Calculated properties

[r2SCAN meta-GGA] regular Si-O bond near the interface of nitrided SiO2 on Si(001), 0.9 Å into the amorphous SiO2 from interface 1, total charge 0, reaction: among the atoms of Si-O + H2, a step that breaks H-H and forms Si-H and O-H (remark: one path at one site in one model; a more direct path may be much lower; a higher saddle may be missing; not checked against measurements): energy of the transition state with respect to the neutral site plus free H2 = 2.92 eV
[r2SCAN meta-GGA] near-interface oxygen vacancy in a-HfO2/a-InGa3Zn2O8, 0.2 Å into the amorphous HfO2 from interface 1, total charge 0, reaction: the O vacancy + H2 → 2 H on its cations (remark: one path at one site in one model; not checked against measurements): energy of the transition state with respect to the neutral site plus free H2 = 1.26 eV